Computed values

Compound	Space group	Theory	Remark	Energy of formation [eV per atom]	experiment
Mg₂Zn₅S₅Te₂	R3m, No. 160	r2SCAN	-	-1.01	-
europium platinum silver germanide (EuPtAgGe₂)	I-4m2, No. 119	HSE06	not the ground state	-0.57	-
GeSe	Cmcm, No. 63	HSE06	doubtful: it includes the strain energy of another functional's geometry	-0.22	GeSe (Pnma): formation enthalpy = -50.3 kJ/mol (298.15 K)
Na2HgSnS3Te	Cm	r2SCAN+SOC	doubtful: it includes the strain energy of another functional's geometry	-0.72	-
Ag2HgGeS2Te2	Fmm2	LDA	-	-0.14	-
scandium indium yttrium nitride (Sc₂InYN₄)	P4mm, No. 99	HSE06	-	-1.43	-
Ca2Cu4Te3Se	Cm	SevenNet-l3i5+D3(BJ) (machine-learned potential)	-	-0.66	-
barium cadmium bismuth antimonide (Ba₂Cd₆BiSb)	Amm2, No. 38	r2SCAN	-	-0.50	-
sodium strontium lithium chloride (NaSr₂LiCl₆)	R3, No. 146	PET-OMAD-S (machine-learned potential)	-	-2.23	-
intermetallic Zr₅In₃	Cmmm, No. 65	AM05	doubtful: it includes the strain energy of another functional's geometry	-0.29	-
sodium calcium cadmium telluride (Na₂CaCd₂Te₄)	C2/m, No. 12	MACE-MPA-0 (machine-learned potential)	-	-0.86	-
barium magnesium platinum silicide (BaMg₂PtSi)	I4mm, No. 107	r2SCAN	-	-0.62	-
intermetallic YAg₅	F-43m, No. 216	HSE06	-	-0.17	-
Y₃SbS₂	Immm, No. 71	PBEsol	-	-1.78	-
aluminum germanide (Al₃Ge)	Fm-3m, No. 225	SCAN+rVV10	-	0.11	-
intermetallic Nb₆MoW₅	Imm2, No. 44	PET-MAD-S 1.6 (machine-learned potential)	-	-0.05	-
cadmium mercury telluride (Cd₆HgTe₇)	R3m, No. 160	SOGGA11	-	-0.50	-
Mo3RuN4	P-3m1	PBEsol	-	-0.33	-
Zr3Ga5	Pmmm	BLYP	-	-0.42	-
Hf5Co	P4/mmm	r2SCAN+rVV10	-	-0.04	-
intermetallic GdIr₃Pt₂	P6/mmm, No. 191	MACE-MPA-0 (machine-learned potential)	-	-0.46	-
RbMgAsBrCl₅	P1, No. 1	PBEsol	-	-1.41	-
gold gallium oxide (AuGaO₂)	R-3m, No. 166	LDA	doubtful: it includes the strain energy of another functional's geometry	-1.42	-
CuGeBiTe	R3m, No. 160	LDA	-	0.08	-